vdW-DF2 gives Sn3SeTe2 (C2/c) (on the lattice of Pb3SeTe2) a theoretical smallest direct gap of 0.218 eV.
SOGGA11 gives AgAlO2 (P63/mmc) (+4.5% shear strain between [0001] and [11-20]) a theoretical smallest direct gap of 2.568 eV.